Crystal, Symmetry, System, Method, Result
Sn4Cu4La3, No. 71, -, DFT-r2SCAN, shear modulus 46 GPa; Young's modulus 116 GPa
TiSn7O16, Immm, Cu on Sn's site, "the study of a defect (r2SCAN, against HSE06's band edges)", "defect's formation energy in mid-gap, under the growth that favours it 2.30 eV"
ordered In1.5Ga0.5O3, No. 148, (11-23)-oriented surface, DFT-r2SCAN, surface energy 1.29 J/m2
Sr3Zr2O7, Cmc21, -, "r2SCAN (on a learned potential's structures, which DFT didn't relax again where its forces were small, with any size correction from that potential's own relaxations)", migration barrier for O by vacancies along the easiest path 0.56 eV